Computed values

crystal; case; theory; length of the new B-Si bond in the product [Å]; length of the new H-Si bond in the product [Å]
otherwise H-terminated Si(001)-(2×1); reaction BH3(g) → BH2* + H* (dissociative adsorption) at the two atoms of one dimer (bare Si and bare Si), 2.36 nm² slab cell; r2SCAN+rVV10; 1.94; 1.50